non-crystalline Si3N4 with 4.3 surface NH2 and 4.3 surface NH per square nanometer, reaction [C5H7O2]* + Ru(EtCp)(dmpd) → dmpd* + [C5H7O2]Ru(EtCp) (Ru(EtCp)(dmpd) = (2,4-dimethylpentadienyl)(ethylcyclopentadienyl)ruthenium) at a full inhibitor layer of acetylacetone (enol) (bound by Hacac + NH2* → C5H7O2* + NH3; 3.4 per nm²), less one molecule per cell,, 1.16 nm² cell / HSE06-D3(BJ)//r2SCAN+rVV10 (remark: not checked against measurements; crowded by its periodic images; from a constrained structure, not a true saddle; its edge-sharing tetrahedra may be unusually reactive; one patch of a glass that a learned potential made; the slab has a lower form) / activation barrier relative to the adsorbed state: 7.35 eV
bare ruthenium(0001), HfCl4 adsorbed on a full inhibitor layer of methanethiol (bound by MeSH → CH3S* + ½ H2; 6.3 per nm²), 1.57 nm² cell / transition-state theory on optB88-vdW//r2SCAN+rVV10 (remark: not checked against measurements; the inhibitors move aside, over an unknown barrier; with estimated vibrations) / Arrhenius activation energy of molecular desorption at 250 °C: 0.82 eV / log10 k_des (k_des in s⁻¹) for desorption of the intact molecule at 150 °C: 7.8 / log10 k_des (k_des in s⁻¹) for desorption of the intact molecule at 250 °C: 9.7 / log10 k_des (k_des in s⁻¹) for desorption of the intact molecule at 350 °C: 10.9
amorphous SiO2 film surface with an areal OH density of 4.1/nm², reaction Mo(cht)(CO)3 → Mo(cht)(CO)2* + CO (Mo(cht)(CO)3 = tricarbonyl(cycloheptatriene)molybdenum) at a full inhibitor layer of (dimethylamino)trimethylsilane (bound by SiMe3(NMe2) + H* → SiC3H9* + C2H7N; 2.8 per nm²), less one molecule per cell,, 1.45 nm² cell / HSE06-D3(BJ)//r2SCAN+rVV10 (remark: not checked against measurements; one patch of a glass that a learned potential made; the slab has a lower form) / reaction energy to the adsorbed products, relative to the separated reactants: 0.71 eV / reaction energy between isolated reactants and isolated products: 0.86 eV
4H-silicon carbide (P6_3mc), As-N pair (As(Si)–N(i)), 4H polytype, charge +1, spin 1/2, on the quasi-cubic site of Si, about C1 symmetry, nucleus: Si with 4 C at 1.80 to 1.88 Å, 1.8 Å from the atom with the most spin / PBEsol on HSE06 geometries (remark: the isotropic part lacks core polarization) / A_iso(²⁹Si): 22.5 MHz / anisotropic ²⁹Si hyperfine constant b (A∥ = a + 2b): 0.66 MHz